hybrid DFT (HSE06) predicts that ScInTe3 (Cmc21) has a theoretical band gap of 1.28 eV.